formula & system & functional & remark & segregation energy from a substitutional site in bulk Mo (negative if bound) (most stable site) [eV] \\
\hline
scandium at the sigma-3 (110) CSL twist boundary of body-centred cubic Mo & 1 solute atom per 0.84 nm² & DFT-r2SCAN & this method missed its lab check & 0.12 \\